compound	symmetry	method	volume [Å³/atom]
At2Cs2Na2O	I4/mmm, #139	PET-MAD-S 1.6 (machine-learned potential)	38.1